We ran PBEsol ΔSCF on r2SCAN+rVV10 geometries on a B atom (in B2H5; bonded to 3 H and B, and to O of the surface) of reacted B2H6 (split into B2H5 (on O) and H (on Ga)) on adsorbate-free β-Ga2O3(010) (at a coverage of 0.73/nm²) (remark: its lab check passed, but had no case like this; the surface is metastable, as it has a lower form; other products may be lower) and found that its B 1s core ionization energy (relative to the vacuum level of the surface with no adsorbate, calibrated using one experimental peak) is 197.46 eV.